Computed values

compound; space group; case; method; remark; result
diamond-cubic germanium; Fd3̄m; interstitial H atom, at the measured lattice, charge 0, spin 1/2, about D3d symmetry, nucleus: Ge with 1 H at 1.68 Å and 3 Ge at 2.41 to 2.42 Å, with the most spin, mean of 2 alike; r²SCAN on HSE06 geometries; "this charge is never the stable one; probably depends on the cell's size; the isotropic part lacks core polarization"; "isotropic ⁷³Ge hyperfine constant -52.5 MHz; b(⁷³Ge) (hyperfine tensor with A∥ = a + 2b) -8.35 MHz"
hydroxylated α-Al2O3(1-102), with 4.1 terminal OH and 4.1 bridging OH per nm², after adsorbing 6.6 HCl per nm²; -; removal of one surface atom as H2O(g), 1.22 nm² slab cell; r²SCAN+rVV10; "not checked against measurements; a rebuilt layer, which a real surface needn't reach; an upper bound; the starting surface has a lower form"; E_removal (easiest site found, any ligands from the surface) 0.69 eV
a-InGaZnO (In:Ga:Zn = 2:1:1); -; "O atom (bonded to 1 In, 1 Ga and 1 Zn; 2.97 Å from the defect) at an O vacancy with one H 2.6 Å away (charge -1; as H on metal; the missing O was bonded to 2 In and 2 Zn; the metals nearest to the vacant site are Zn at 1.6 Å, In at 1.9 Å, In at 2.1 Å, Zn at 2.5 Å and Zn at 3.5 Å)"; LAK on r²SCAN geometries; "such values missed their lab check; a learned potential made the glass; metals trap two of the electrons, and in HSE06 such forms are almost never as stable as charge +1"; ¹⁷O C_Q 4.98 MHz
orthorhombic Hf0.5Zr0.5O2 between TiN(111) electrodes with 5.6 more O per nm²; -; "Si on Hf's site (2.0 Å into the orthorhombic Hf0.5Zr0.5O2 from the electrode's outer plane that the polarization points towards; nearest its centre are Si at 0.0 Å, O at 1.7 Å and O at 1.8 Å) in a stack"; PBEsol on r²SCAN geometries; "atoms' shifts narrowly missed their lab check; one small model of the interface; the oxide has a head-to-head domain wall; includes a wider rearrangement of the stack; atoms move off their sites"; "defect-induced initial-state O 1s CLS of a single atom at 1.7 Å from the centre of the defect -0.40 eV; defect-induced initial-state O 1s CLS of a single atom at 1.8 Å from the centre of the defect 0.15 eV; initial-state contribution to the defect-induced Ti 2p binding-energy shift ΔE_B of an individual atom 2.5 Å from the defect center (algebraically lower of 2 distinct shifts at that distance) -0.69 eV; initial-state Ti 2p BE shift due to the defect for the atom with the higher of 2 distinct values 2.5 Å from its center -0.10 eV; defect-induced initial-state Hf 4f CLS of a single atom at 2.8 Å from the centre of the defect -0.37 eV; defect-induced initial-state Ti 2p CLS of a single atom at 2.9 Å from the centre of the defect -0.22 eV"
homogeneous gas reaction in which Ga(CH₃)₃ and SiF₄ swap ligands to yield Ga(CH₃)₂F and SiF₃CH₃; -; -; transition-state theory with Eckart tunneling on ωB97M-V//ωB97X-D3(BJ); not checked against measurements; "common logarithm of the high-pressure limiting rate coefficient in cm³ molecule⁻¹ s⁻¹ at 100 °C -24.6; common logarithm of the high-pressure limiting rate coefficient in cm³ molecule⁻¹ s⁻¹ at 200 °C -22.5; common logarithm of the high-pressure limiting rate coefficient in cm³ molecule⁻¹ s⁻¹ at 300 °C -21.0; common logarithm of the high-pressure limiting rate coefficient in cm³ molecule⁻¹ s⁻¹ at 400 °C -20.0"
saddle point for the gas-phase TaBr₂Cl₃ + HCl → TaBrCl₄ + HBr protonolysis reaction; -; on the singlet potential energy surface; ωB97X-D3(BJ); -; "imaginary frequency magnitude 546 cm^-1; sum of Hirshfeld atomic charges Σq over the fragment from reactant 1 0.00 e"
reaction NiCp(NO)* → Ni(cyclo[CCHCHCHCH])(NO)* + H* on Ni-terminated δ-Ni2Si(100) (axes b < a < c) precovered with 15.3 Si per nm²; -; slab cell with a surface area of 1.05 nm²; harmonic transition-state theory on RPBE//rev-vdW-DF2; a lower path, on which other bonds change too, may exist; "log10 k_fwd (s⁻¹) at 200 °C -12.4; log10 k_fwd (s⁻¹) at 300 °C -8.0; log10 k_fwd (s⁻¹) at 400 °C -4.9; base-10 logarithm of the reactive sticking coefficient at 300 °C -17.4"
a-InGaZnO (In:Ga:Zn = 1:1:2); -; "12 O atoms (those within 4 Å of the defect) at an O vacancy (charge +2; the missing O was bonded to 1 Ga and 3 Zn; nearest metals Zn at 1.7 Å, Zn at 2.4 Å, Ga at 2.4 Å, Zn at 3.0 Å and Ga at 3.3 Å)"; r2SCAN meta-GGA; "not checked against measurements; a learned potential made the glass; includes a lasting rearrangement of the glass; without the cell's charged background, about 0.2 eV higher per unit of positive charge"; average initial-state O 1s core-level binding energy shift relative to the same atoms in the defect-free structure 0.09 eV